Crystal & Case & Method & Remark & ⁶⁷Zn isotropic hf coupling [MHz] & Smallest-magnitude principal value of the ⁶⁷Zn hyperfine tensor [MHz] & Principal ⁶⁷Zn hyperfine coupling constant of intermediate magnitude [MHz] & Principal ⁶⁷Zn HFCC (largest in magnitude) [MHz] \\
\hline
amorphous InGaZnO4 & Zn atom (neighbours O at 1.93, 1.99, 2.02 and 2.04 Å; H at 1.67 Å; nearest metal In at 2.95 Å; 1.67 Å from the defect) at interstitial H (charge 0; as H on metal; nearest metals Zn at 1.7 Å, In at 1.9 Å, Ga at 2.8 Å, Zn at 2.8 Å and In at 2.9 Å) & HSE06 on r²SCAN geometries & a learned potential made the glass; the structure isn't a minimum in HSE06; the isotropic part lacks core polarization; this form is never the stable one in HSE06 & -43.0 & -24.1 & -45.8 & -59.1 \\